DFT-r2SCAN gives LaRhPdAu (space group Pmmm) a states at the Fermi level of 0.35 per eV per atom. r2SCAN+rVV10 predicts that GdAg3Te3 (space group R-3) has a volume of 27 Å³/atom. DFT-HSE06 gives C4H10Bi (space group P21/c) a computed least direct gap of 3.20 eV, a computed band gap with spin-orbit coupling of 2.90 eV and a computed least direct gap with spin-orbit coupling of 2.90 eV. r2SCAN+rVV10 predicts that C₂₀H₁₄N₄O₄ (space group No. 2) has an elastic constant (C11) of 15.6 GPa, an elastic constant (C12) of 10.5 GPa, an elastic constant (C13) of 8.8 GPa, an elastic constant (C22) of 34.8 GPa, an elastic constant (C23) of 20.5 GPa and an elastic constant (C33) of 20.6 GPa. DFT-r2SCAN gives Ca2Cu3InGa4 (space group P-4m2) an elastic constant (C11) of 122 GPa, an elastic constant (C12) of 31.7 GPa, an elastic constant (C13) of 61.8 GPa, an elastic constant (C33) of 113 GPa, an elastic constant (C44) of 36.5 GPa and an elastic constant (C66) of 29.6 GPa. DFT-HSE06 predicts that Na2USnCl8 (space group P2/m) has a sizes of the largest moments within atomic spheres (U) of 1.87 μB. r2SCAN+rVV10 predicts that InCmCl₆ (space group No. 5) has an electron mass (at 8° from [101]) of 1.1 m_e, an electron mass (along b) of 1.5 m_e and an electron mass (at 12° from [10−1]) of 2.5 m_e. r2SCAN+rVV10 predicts that C₁₄H₁₇N₅ (space group No. 2) has a mean Bader charge (C) of 0.27 e, a mean Bader charge (H) of 0.10 e and a mean Bader charge (N) of -1.10 e. r2SCAN+rVV10 gives GaSbSe₅Sr₂ (space group No. 36) a mean Bader basin volume (Sr) of 19.3 Å³, a mean Bader basin volume (Ga) of 14.4 Å³, a mean Bader basin volume (Sb) of 22.1 Å³ and a mean Bader basin volume (Se) of 33.1 Å³. r2SCAN+U gives AlO₆VW (space group No. 163) a net magnetic moment of 0.0 μB/atom. DFT-r2SCAN predicts that CaPbPd (space group No. 62) has a unscreened plasma energy of free electrons of 3.78 eV, a least unscreened plasma energy over polarisations of 3.45 eV, a lowest plasmon of 11.01 eV, a plasmonic quality −ε1/ε2 at 633 nm of 0.17, a sunlight absorbed by an opaque piece of 42 % and a daylight through a 10 nm film of 34 %. r2SCAN+rVV10 predicts that C₂₀H₂₀N₂NiO₁₀ (space group No. 2) has an effective density of valence states at 300 K of 6.2e+20 per cm³, a distance to the next valence band of its spin of 0.08 eV and a distance to the valence top of the other spin of 0.09 eV. DFT-r2SCAN gives BiO₃Rh (space group No. 12) a formation energy of -1.1 eV/atom. DFT-r2SCAN gives AlRbSi (space group No. 129) a nearest neighbours (Al–Si) of 2.59 Å and a nearest neighbours (Rb–Si) of 3.43 Å. DFT-HSE06 gives K4CaF6 (space group R-3c) a computed least direct gap of 8.39 eV and a computed band gap with spin-orbit coupling of 8.38 eV. DFT-r2SCAN gives TiRh2 (space group Cmmm) a nearest neighbours (Ti–Rh) of 2.60 Å.